SiTaV (P4/nmm, no. 129) was studied in DFT-r2SCAN, where its volume equals 14.5 Å³ per atom. Mg3Zn2SSe4 (C2) was studied in DFT-PBEsol, where its volume equals 23.9 Å³ per atom. CGe4Si4Sn (P1, no. 1) was studied in PET-OMat-S (machine-learned potential), where its volume equals 20.4 Å³ per atom. Within DFT-r2SCAN, Co2Cu6Ni2PdPt5 (P1, no. 1) is found to have a volume of 12.9 Å³ per atom. I4In2Sr (C2/m, no. 12) was studied in DFT-PBEsol, where its volume equals 41.1 Å³ per atom. Ag2Bi2CaPb (Cm, no. 8) was studied in MACE-MPA-0 (machine-learned potential), where its volume equals 28.1 Å³ per atom. Sc2ZrZn (P4/mmm) was studied in DFT-r2SCAN, where its volume equals 21.2 Å³ per atom. Within DFT-r2SCAN, AgCdCuGeTe4 (C2, no. 5) is found to have a volume of 30.2 Å³ per atom. GaMnV (I4mm, no. 107) was studied in DFT-PBEsol, where its volume equals 12.3 Å³ per atom. Within SevenNet-0 (machine-learned potential), La3RhAl3Sn2 (P-62m) is found to have a volume of 24.7 Å³ per atom. Within SCAN+rVV10, Sn3PbSe2Te2 (Fmm2) is found to have a volume of 30.7 Å³ per atom. Within DFT-r2SCAN, AlLa5Mg4 (P4/mmm, no. 123) is found to have a volume of 30.7 Å³ per atom. AgCl5K4 (I4, no. 79) was studied in DFT-HSE06, where its volume equals 29.9 Å³ per atom. NiAg7Au4In4 (P-43m) was studied in DFT-r2SCAN, where its volume equals 18.0 Å³ per atom. Al2CuLaPt4 (C2/m, no. 12) was studied in DFT-r2SCAN, where its volume equals 17.4 Å³ per atom. MoRu12V3 (Imm2, no. 44) was studied in PET-OMAD-S (machine-learned potential), where its volume equals 13.3 Å³ per atom.